Calculated properties

the LaIr2GeSi(100) surface in No. 107 (slab thickness = 12.4 Å) was studied in DFT-HSE06, where its work function equals 4.25 eV.